Calculated properties

| formula | system | theory | remark | (+2/+1) charge transition level above the VBM of monoclinic HfO2 [eV] | depth of the (+2/+1) transition level below the m-HfO2 conduction-band edge [eV] | thermodynamic charge-state transition energy (+2/+1) measured from the valence band top of amorphous SiO2 [eV] | E_C − E_t (+2/+1, a-SiO2) [eV] |
|---|---|---|---|---|---|---|---|
| O_i near the m-HfO2(001)/a-SiO2 interface | 5.1 Å into the monoclinic HfO2 from interface 2, bonded to 3 Hf + 1 O at charge +2, bonded to 3 Hf at charge -2 | HSE06 | one site in one model; a metastable level; not converged with the cell's size; this method missed its lab check | 1.28 | 4.40 | 1.85 | 5.63 |